Computed values

wurtzite indium antimonide, +1.5% shear strain between [0001] and [1-100] by HSE (remark: doubtful: the gap is so narrow that the bands may be crossed or inverted) => calculated bandgap energy 0.1 eV; vs experiment: unstrained InSb (sphalerite, F-43m): band gap = 0.18 eV (at Γ)